LAK on r2SCAN geometries run on amorphous phase of In-Ga-Zn-O with 1:3:6 cation stoichiometry, Zn atom (bonded to 4 O; to 5 O without the defect; 2.91 Å from the defect) at an O vacancy (charge 0; the missing O was bonded to 1 Ga and 3 Zn; nearest metals Zn at 1.4 Å, Zn at 1.6 Å, Zn at 2.0 Å, Ga at 2.5 Å and Zn at 2.9 Å) (remark: such values missed their lab check; a learned potential made the glass) finished: quadrupole coupling C_Q of ⁶⁷Zn = 43.5 MHz